compound & space group & system & functional & remark & result & experimental value \\
\hline
ordered InP0.5Sb0.5 & No. 160 & - & PET-OMAD-S (machine-learned potential) & - & incompressibility 50 GPa & - \\
rhombohedral Sb (0001) surface & No. 166 & t_film = 18.4 Å & PBE+D4 & - & work function φ 4.3 eV & Sb (R-3m): work function 4.63 eV (clean surface in vacuum) \\
Mg12As6BiP & No. 166 & - & DFT (PBE) & doubtful: it includes the strain energy of another functional's geometry & mixing enthalpy with respect to R-3m Mg6As3P and R-3m Mg6As3Bi 13.93 meV/atom & - \\
rock-salt NbC & Fm-3m & (001) surface, 11.2 Å film & DFT (PBE) & - & density of electronic states g(E) within roughly 0.2 eV on either side of the Fermi level 0.375 states/eV per atom & - \\
HfSnO4 & Cmmm & (100) surface, 13.7 Å film & DFT (PBE) & - & electron affinity (EA) 6.1 eV & - \\
Pt & - & Ag(Pt) center, 1 in every 27 substituted & SCAN & - & density of electronic states g(E) within roughly 0.4 eV on either side of the Fermi level 1.375 states/eV per atom & - \\
Te (0001) surface & No. 152 & t_film = 4.0 Å & r2SCAN meta-GGA & - & work function φ 4.3 eV & Te (hexagonal, P3121): work function 4.95 eV \\
GeC & No. 187 & freestanding sheet, 1 monolayer & rSCAN & doubtful: it includes the strain energy of another functional's geometry & formation enthalpy 0.8 eV per atom & - \\